Rb2MnGeCl6 (space group Fm-3m) by r2SCAN+U+rVV10 => nearest neighbours (Mn–Cl) 2.51 Å, nearest neighbours (Ge–Cl) 2.61 Å, nearest neighbours (Rb–Cl) 3.62 Å
NaW6CCl18 (space group P1) by r2SCAN+U+rVV10 => nearest neighbours (W–C) 2.21 Å, nearest neighbours (W–Cl) 2.38 Å, nearest neighbours (Na–Cl) 2.75 Å